DFT results

[PBE0-D3(BJ)//ωB97X-D3(BJ)] the gas-phase dissociative electron attachment e⁻ + BOF → BF + O⁻ (remark: not checked against measurements): thermochemical reaction threshold ΔE(0 K) = 6.09 eV